Computed values

PET-MAD-S 1.6 (machine-learned potential) run on HfTiCu [P4/nmm], +0.75% biaxial strain in the (110) plane finished: energy relative to the unstrained cell = 0.969 meV/atom, mean in-plane stress, positive in tension = 1.246 GPa
PET-OMAD-S (machine-learned potential) run on Si5S6 [C2/m], +0.8% uniaxial strain along [100] finished: energy relative to the unstrained cell = 0.258 meV/atom, uniaxial stress, positive in tension = 0.627 GPa
SevenNet-0 (machine-learned potential) run on Ru-Al-Co compound Ru3AlCo3 [R3m], -3.6% uniaxial strain parallel to [0001] (remark: not the ground state) finished: energy relative to the unstrained cell = 11.71 meV/atom, uniaxial stress, positive in tension = -7.724 GPa
PET-MAD-S 1.6 (machine-learned potential) run on NiAs-type niobium monosulfide [P6_3/mmc], uniaxial strain ∥ [1-100]: +3%, transverse dimensions constant finished: energy relative to the unstrained cell = 9.834 meV/atom, uniaxial stress, positive in tension = 6.564 GPa
SevenNet-0 (machine-learned potential) run on barium disilicide [P4_332], +1.5% biaxial strain parallel to (001) finished: energy relative to the unstrained cell = 0.031 meV/atom, mean in-plane stress, positive in tension = 0.056 GPa
PBEsol run on As1 Ga5 P2 Sb2 [I-4m2], -2% biaxial strain parallel to (001) finished: energy relative to the unstrained cell = 7.039 meV/atom, mean in-plane stress, positive in tension = -2.334 GPa
PET-OMAD-S (machine-learned potential) run on Pb5SO8 [P21/c], -1% biaxial strain in the (001) plane finished: energy relative to the unstrained cell = 0.608 meV/atom, mean in-plane stress, positive in tension = -0.569 GPa
r2SCAN run on RhSb2 [P21/c], -2.4% uniaxial strain along [100] finished: energy relative to the unstrained cell = 6.697 meV/atom, uniaxial stress, positive in tension = -3.905 GPa
SevenNet-0 (machine-learned potential) run on Mg3 O8 Si2 Sn1 [C2/m], -1% biaxial strain parallel to (100) finished: energy relative to the unstrained cell = 1.255 meV/atom, mean in-plane stress, positive in tension = -1.589 GPa
rev-vdW-DF2 run on strontium calcium bromide (Sr2CaBr6) [C2/m], +1.5% uniaxial strain parallel to [001] finished: energy relative to the unstrained cell = 0.707 meV/atom, uniaxial stress, positive in tension = 0.443 GPa
MACE-MPA-0 (machine-learned potential) run on Pb2 S3 Se1 Sn2 [Cmmm], uniaxial strain ∥ [001]: +1%, transverse dimensions constant finished: energy relative to the unstrained cell = 0.646 meV/atom, uniaxial stress, positive in tension = 0.766 GPa
PET-OMAD-S (machine-learned potential) run on FeSi-type chromium monosilicide, -1.5% biaxial strain parallel to (111) finished: energy relative to the unstrained cell = 6.978 meV/atom, mean in-plane stress, positive in tension = -6.535 GPa
r2SCAN run on pyrite-type SiN2, +1.2% biaxial strain parallel to (001) finished: energy relative to the unstrained cell = 5.128 meV/atom, mean in-plane stress, positive in tension = 9.674 GPa
MACE-MPA-0 (machine-learned potential) run on P1 Se1 U1 [P4/nmm], uniaxial strain ∥ [001]: +2.4%, transverse dimensions constant finished: energy relative to the unstrained cell = 4.204 meV/atom, uniaxial stress, positive in tension = 2.683 GPa
LDA run on wurtzite indium nitride, +1.5% biaxial strain parallel to (0001) finished: energy relative to the unstrained cell = 5.563 meV/atom, mean in-plane stress, positive in tension = 3.789 GPa
PBEsol run on rubidium gold selenide (RbAuSe) [Cmcm], -1% biaxial strain parallel to (001) finished: energy relative to the unstrained cell = 0.634 meV/atom, mean in-plane stress, positive in tension = -0.304 GPa